Compound & Symmetry & System & Functional & Result \\
\hline
CuSi2P3 & Imm2 & (010) surface & DFT (r2SCAN) & E_vac − EF 5.29 eV \\
argyrodite Ag₇PSe₆ & - & - & DFT (r2SCAN) & G 13 GPa; Young's modulus 36 GPa \\
Pd3BeAl2 & Cmmm & - & DFT (PBEsol) & density ρ 8.06 g/cc; N(EF) 0.37 per eV per atom \\
Mg3ZrS4 & P63/mmc & - & DFT (r2SCAN) & magnetic moment 0.00 μ_B/atom \\
Mo2ZnSi2 & P4/mbm & (201) surface & DFT (r2SCAN) & surface formation energy 1.90 J m-2 \\
monoclinic Ir₅PtIn₃SnS₄ & P2, #3 & - & hybrid DFT (HSE06) & calculated band-gap energy 0.49 eV \\
orthorhombic Sc₂TeSe₂ & Fddd, #70 & point defect Liᵢ & r2SCAN+rVV10 & volume change on inserting one Li atom -1.2 Å3; M_tot(host cell + one Li atom) − M_tot(host cell) 0.00 μB \\
monoclinic calcium gallium aluminum oxide (Ca₄Ga₇AlO₁₆) & Pm, #6 & - & DFT (r2SCAN) & bulk elastic modulus 192 GPa \\
triclinic AgPbCu₁₅Zn₇Sn₈S₃₂ & P1, #1 & - & r2SCANh & cell volume per atom 20.4 Å3/atom \\
monoclinic Nb₈B₈O₃₁S & Cm, #8 & - & r2SCANh & cell volume per atom 9.0 Å3/atom \\
orthorhombic tungsten aluminum boride (W₄Al₃B₄) & Immm, #71 & - & DFT (r2SCAN) & density ρ 11.46 g/cc; signed distance to the hull of all other phases (positive above) 17 meV/atom; E_coh 6.45 eV atom⁻¹; N(EF) 0.21 per eV per atom \\
orthorhombic bismuth rhenium oxide (Bi₂Re₂O₉) & Pbcn, #60 & - & DFT (r2SCAN) & magnetic moment 0.00 μ_B/atom \\